Simulation summary

r2SCAN+rVV10 run on Bi2Ge2S5 (P-3m1), (0001) surface finished: γ_surf = 0.14 J/m^2
DFT-r2SCAN run on spinel ZnRh₂O₄, (111) surface finished: γ_surf = 1.75 J/m^2
r2SCAN+rVV10 run on K2GaAlTe4 (I-42m), (100) surface finished: γ_surf = 0.32 J/m^2
DFT-r2SCAN run on GeO2 (Pbcn), (100) surface finished: γ_surf = 1.34 J/m^2
DFT-r2SCAN run on P₄O₆ (Cmcm), (001) surface finished: γ_surf = 0.02 J/m^2
DFT-r2SCAN run on TaNb₄S₄ (R3m), (101̄4) surface finished: γ_surf = 1.31 J/m^2
DFT-r2SCAN run on Ti2TaB6 (P6/mmm), (30-32) surface finished: γ_surf = 2.86 J/m^2
DFT-r2SCAN run on Cu₁₅TaNb₄S₂₀ (P4̄), (130) surface (remark: may be polar) finished: γ_surf = 0.64 J/m^2